{"formula": "C12H16N6O2", "sg": "C2/c", "xc": "r²SCAN+rVV10", "energy separation between the two highest valence bands [eV]": 0.00}
{"formula": "NaTlSiO4", "sg": "Pnma, No. 62", "xc": "r2SCAN", "energy separation between the two highest valence bands [eV]": 0.00}
{"formula": "SrSiP2", "sg": "I-42d, No. 122", "xc": "r2SCAN", "energy separation between the two highest valence bands [eV]": 1.13}
{"formula": "SrO", "sg": "P63/mmc, No. 194", "xc": "r2SCAN", "energy separation between the two highest valence bands [eV]": 0.71}
{"formula": "K2SrP2O7", "sg": "P21/c", "xc": "r2SCAN", "energy separation between the two highest valence bands [eV]": 0.00}
{"formula": "C20H8F10O4", "sg": "P-1", "xc": "r²SCAN+rVV10", "energy separation between the two highest valence bands [eV]": 0.01}
{"formula": "KAgSO4", "sg": "P31c, No. 159", "xc": "r2SCAN", "energy separation between the two highest valence bands [eV]": 0.00}
{"formula": "Cs2NaCaCl5", "sg": "Cmc21, No. 36", "xc": "r²SCAN+rVV10", "energy separation between the two highest valence bands [eV]": 0.00}
{"formula": "Na3NdAc2Te6", "sg": "C2/m, No. 12", "xc": "r²SCAN+rVV10", "energy separation between the two highest valence bands [eV]": 0.01}
{"formula": "Ac2PH2I", "sg": "P-3m1, No. 164", "xc": "r2SCAN", "energy separation between the two highest valence bands [eV]": 0.40}
{"formula": "C12H22ClNO4", "sg": "P21, No. 4", "xc": "r²SCAN+rVV10", "energy separation between the two highest valence bands [eV]": 0.00}
{"formula": "GeTeCl", "sg": "P-1, No. 2", "xc": "r²SCAN+rVV10", "energy separation between the two highest valence bands [eV]": 0.73}